Calculated properties

r2SCAN meta-GGA gives SrAu₄Ga₂Al in R3̄m, No. 166 an Im ε_inter at ħω = 3 eV of 11 and an Im ε_inter at ħω = 5 eV of 3.5.